Simulation summary

η-carbide W₃Ni₃C
functional: r²SCAN
degree of current spin polarization (negative when minority-spin dominated): 0.00 %
min. plasma freq. over all directions: 1.91 eV
maximum plasma frequency over all directions: 1.91 eV
resistivity–MFP product: 21.1 10⁻¹⁶ Ω m²
minimum ρλ over the transport axes: 21.1 10⁻¹⁶ Ω m²
(ρλ)_max (worst axis): 21.1 10⁻¹⁶ Ω m²